DFT-r2SCAN predicts that Ca4Ag3Zn (space group Pmm2, orthorhombic) has a plasma frequency of 4.18 eV, a √⟨v_F²⟩ of 5.70 ×10⁵ m/s, a ρλ of 17.6 ×10⁻¹⁶ Ω m², a minimum plasma energy ħω_p of 3.66 eV, a Drude plasma energy (maximum over directions) of 4.90 eV and a resistivity × MFP along the best axis of 13.4 ×10⁻¹⁶ Ω m².